Computed values

| Crystal | Case | Functional | Remark | Initial-state In 1s core-level binding energy shift relative to the In average in the defect-free film [eV] | Initial-state ΔBE(In 1s) vs. the same atom without the defect [eV] |
|---|---|---|---|---|---|
| amorphous InGaO_x (In/Ga = 3/1) | In atom (bonded to 6 O; 3.39 Å from the defect) at an O vacancy holding two H (charge 0; as two H on metals; the missing O was bonded to 3 In and 1 Ga; nearest metals In at 2.1 Å, Ga at 2.2 Å, In at 2.3 Å, In at 2.4 Å and In at 3.3 Å) | r²SCAN | not checked against measurements; a learned potential made the glass; with the core hole its sign may differ | -0.41 | 0.00 |
| amorphous In-Ga-Zn oxide (In:Ga:Zn = 3:2:1) | In atom (bonded to 6 O; 2.85 Å from the defect) at an O vacancy (charge +2; the missing O was bonded to 1 In and 2 Ga; nearest metals In at 2.3 Å, Ga at 2.3 Å, Ga at 2.4 Å, In at 2.9 Å and In at 3.4 Å) | r²SCAN | not checked against measurements; a learned potential made the glass; includes a lasting rearrangement of the glass; without the cell's charged background, about 0.2 eV higher per unit of positive charge; with the core hole its sign may differ | 0.10 | -0.22 |
| amorphous InZnO_x (In/Zn = 5/1) | In atom (bonded to 6 O; 3.01 Å from the defect) at interstitial H (charge -1; as H on metal; nearest metals In at 1.9 Å, In at 1.9 Å, In at 2.3 Å, In at 3.0 Å and Zn at 3.6 Å) | r²SCAN | not checked against measurements; a learned potential made the glass; usually not the lowest form at this charge; without the cell's charged background, about 0.2 eV higher per unit of positive charge; with the core hole its sign may differ | -0.59 | 0.05 |
| amorphous InGaO_x (In/Ga = 2/1) | In atom (bonded to 6 O; 3.40 Å from the defect) at interstitial H (charge +1; as a hydroxyl; nearest metals In at 2.5 Å, Ga at 2.6 Å, In at 2.6 Å, Ga at 2.8 Å and In at 2.8 Å) | r²SCAN | not checked against measurements; a learned potential made the glass; without the cell's charged background, about 0.2 eV higher per unit of positive charge; with the core hole its sign may differ | -0.03 | 0.06 |
| amorphous In-Ga-Zn-O (In:Ga:Zn = 2:3:1) | In atom (bonded to 6 O; 3.94 Å from the defect) at an O vacancy with one H 4.2 Å away (charge -1; as H on metal; the missing O was bonded to 2 In and 2 Ga; the metals nearest to the vacant site are In at 1.6 Å, Zn at 1.8 Å, Ga at 1.9 Å, Ga at 3.1 Å and Ga at 3.6 Å) | r²SCAN | not checked against measurements; a learned potential made the glass; it may ionize in a larger cell; metals trap two of the electrons, and in HSE06 such forms are almost never as stable as charge +1; without the cell's charged background, about 0.2 eV higher per unit of positive charge; with the core hole its sign may differ | 0.11 | -0.03 |
| amorphous In2O3 | In atom (bonded to 6 O; to 5 O without the defect; 3.61 Å from the defect) at interstitial H (charge +1; as a hydroxyl; nearest metals In at 2.6 Å, In at 2.7 Å, In at 2.8 Å, In at 2.9 Å and In at 2.9 Å) | r²SCAN | not checked against measurements; a learned potential made the glass; without the cell's charged background, about 0.2 eV higher per unit of positive charge; with the core hole its sign may differ | -0.20 | 0.04 |
| amorphous InGaO_x (In/Ga = 1/2) | In atom (bonded to 5 O; 1.99 Å from the defect) at an O vacancy (charge +2; the missing O was bonded to 2 In and 2 Ga; nearest metals In at 2.0 Å, Ga at 2.3 Å, Ga at 2.4 Å, In at 2.5 Å and In at 3.5 Å) | r²SCAN | not checked against measurements; a learned potential made the glass; without the cell's charged background, about 0.2 eV higher per unit of positive charge; with the core hole its sign may differ | 0.06 | 0.18 |
| amorphous InZnO_x (In/Zn = 2/1) | In atom (bonded to 5 O; to 4 O without the defect; 3.36 Å from the defect) at an O vacancy with one H 4.4 Å away (charge -1; as H on metal; the missing O was bonded to 2 In and 2 Zn; the metals nearest to the vacant site are In at 1.8 Å, In at 2.0 Å, Zn at 2.2 Å, Zn at 3.2 Å and In at 3.5 Å) | r²SCAN | not checked against measurements; a learned potential made the glass; the structure isn't a minimum in HSE06; it may ionize in a larger cell; metals trap two of the electrons, and in HSE06 such forms are almost never as stable as charge +1; without the cell's charged background, about 0.2 eV higher per unit of positive charge; with the core hole its sign may differ | -0.04 | -0.33 |
| amorphous In-Ga-Zn oxide (In:Ga:Zn = 4:1:1) | In atom (bonded to 5 O; to 6 O without the defect; 2.37 Å from the defect) at an O vacancy (charge +2; the missing O was bonded to 3 In; nearest metals In at 2.3 Å, In at 2.4 Å, In at 2.8 Å, In at 3.6 Å and In at 3.6 Å) | r²SCAN | not checked against measurements; a learned potential made the glass; includes a lasting rearrangement of the glass; without the cell's charged background, about 0.2 eV higher per unit of positive charge; with the core hole its sign may differ | 0.01 | 0.57 |